DFT results

As measured, AlSb (F-43m) has a = 6.136 Å (zincblende, 298 K).
Q: What does r²SCAN+D4 give for zinc blende AlSb?
A: The lattice constant a is 6.157 Å.